Within SevenNet-l3i5 (machine-learned potential), MoTaNbC3 (space group I4mm, No. 107) is found to have an atomic volume of 11.1 Å³/atom.
Hf2Si3C5 (space group R3m, No. 160) was studied in PET-MAD-S 1.6 (machine-learned potential), where its lowest Γ-point phonon frequency excluding acoustic modes (imaginary reported as negative) equals 42.79 1/cm.
Within PBE, ZrHfS4 (space group R-3m, No. 166) (constrained to the ZrTiS4 lattice) is found to have a density of states N(E) averaged over approximately EF ± 0.2 eV of 0.173 states/eV per atom.
Within LDA, Cd3S2Se (space group P-3m1, No. 164) is found to have an enthalpy of formation of -0.54 eV atom⁻¹.